Simulation summary

| compound | symmetry | case | observed | theory | remark | result |
|---|---|---|---|---|---|---|
| tetragonal ZnIn$_2$SnAs$_4$ | I-42m, #121 | - | - | GGA-PBEsol | without LO-TO splitting | highest phonon wavenumber at q = 0 (without LO–TO splitting) 228 cm⁻¹ |
| rhombohedral TiMo$_6$ | R-3m, #166 | - | - | PET-OMat-S (machine-learned potential) | without LO-TO splitting | highest phonon wavenumber at q = 0 (without LO–TO splitting) 273 cm⁻¹ |
| rhombohedral HInSe$_2$ | R3m, #160 | - | - | MACE-MPA-0 (machine-learned potential) | without LO-TO splitting | highest phonon wavenumber at q = 0 (without LO–TO splitting) 1919 cm⁻¹ |
| rhombohedral ordered Mg$_{0.5}$Zn$_{0.5}$O | R3m, #160 | +3.6% (10-10) biaxial strain, out-of-plane dimension fixed | - | MACE-MPA-0+D3(BJ) (machine-learned potential) | - | E(ε) − E(0) 26.14 meV/atom; ⟨σ$_∥$⟩ (tension positive) 8.865 GPa |
| TaPdAl | I4mm | - | - | HSE03 | - | computed E$_g$ 0.00 eV |
| Mo2SSe2Te | P3m1 | - | - | r2SCAN+rVV10 | - | wavenumber of the lowest-lying optical phonon at the Brillouin zone centre (negative if imaginary) 22.61 cm⁻¹ |
| AuSnAs | C2 | - | - | r²SCAN | doubtful: the gap is so narrow that the bands may be crossed or inverted | computed E$_g$ 0.12 eV |
| Ba5In | P4/mmm | -2.4% biaxial strain in the (100) plane | - | r²SCAN | - | c 17.78 Å; theoretical density 4.022 g/cm^3; average distance from each atom to its closest neighbor 3.938 Å; smallest first-neighbour distance of barium 3.634 Å; longest center-to-vertex distance in the Ba coordination polyhedron 4.672 Å; lattice strain Δd/d$_0$ of the (100) planes 0.947 % |
| cubic Cu$_3$AsS$_4$ | P-43m, #215 | ε$_{biax}$ = +3% in the (111) plane | - | r²SCAN | doubtful | wavenumber of the lowest-lying optical phonon at the Brillouin zone centre (negative if imaginary) 75.47 cm⁻¹ |
| trigonal InB$_2$P$_2$Sb | P3m1, #156 | - | - | HISS | doubtful | computed minimum direct band gap 0.634 eV |
| monoclinic Al$_2$SiGeTe$_6$ | Cm, #8 | - | - | TASK | - | computed E$_g$ 2.05 eV |
| Ga2Al2BP5 | R3m | - | - | GGA-PBEsol | - | wavenumber of the lowest-lying optical phonon at the Brillouin zone centre (negative if imaginary) 57.60 cm⁻¹; κ$_l$,avg (300 K) 17.70 W/m·K; basal-plane (⊥ c) lattice thermal conductivity at T = 300 K 19.33 W/m·K; isotopically pure lattice thermal conductivity κ$_{pure}$ at 300 K, averaged over x, y and z 17.96 W/m·K |
| monoclinic K$_5$NaO$_2$S | Cm, #8 | - | - | GGA-PBEsol | - | compression modulus 16 GPa |
| trigonal LiSrZnF$_6$ | P312, #149 | ε$_{biax}$ = -0.75% in the (0001) plane | - | WC | without LO-TO splitting | highest phonon wavenumber at q = 0 (without LO–TO splitting) 442 cm⁻¹ |
| TiO | P-6m2 | - | TiO (Fm-3m): formation enthalpy = -518.4 kJ/mol (298 K, nonstoichiometric compound) | revTPSS | - | formation enthalpy -2.58 eV/atom |
| Cs2YbCl4 | I4/mmm | - | - | PET-OMat-S (machine-learned potential) | without LO-TO splitting | highest phonon wavenumber at q = 0 (without LO–TO splitting) 248 cm⁻¹ |